First-principles data

formula & symmetry & case & theory & calculated band gap [eV] \\
\hline
In2Ga3P2As3 & Imm2 & - & MS2 & 0.48 \\
BiGaPAs & P3m1 & on the lattice of InGaPAs & r²SCAN+D3(BJ) & 0.00 \\